Simulation summary

## a free-standing (101) film of 6 cation layers cut from anatase (I41/amd) TiO2, 2×1 cell, bare, doped with 1 Ge for Ti per 39 Å² cell, dopants in the second cation layer
r2SCAN+rVV10 results
remark: not checked against measurements
solution energy (taking up rutile GeO2 and giving off rutile TiO2): 0.346 eV per Ge
change on doping in the vacuum-level step (face near the dopants minus far face): -0.02 eV

## t-Hf0.5Zr0.5O2 (101) slab in vacuum (P42/nmc, 6 cation layers), indexed on a 3.6 × 3.6 × 5.2 Å cell, Hf and Zr in alternate planes, with 2 H2O taken up on each face, doped with 1 Ge for Hf per 45 Å² cell, dopants in the second cation layer at the face with the higher vacuum level before doping
r2SCAN on r2SCAN+rVV10 geometries results
remark: not checked against measurements
solution energy (taking up rutile GeO2 and giving off monoclinic HfO2): -0.046 eV per Ge

## substrate-free ZrO2 film with a thickness of 6 cation layers, cut parallel to the (111) plane of the polar Pca21 crystal, polar axis c, with 1 × (OH⁻ added on the positive face and H⁺ added on the negative face), doped with 1 Ge for Zr per 46 Å² cell, dopants in the outermost cation layer at the polarization's positive face
r2SCAN on r2SCAN+rVV10 geometries results
remark: not checked against measurements
solution energy (taking up rutile GeO2 and giving off monoclinic ZrO2): 0.492 eV per Ge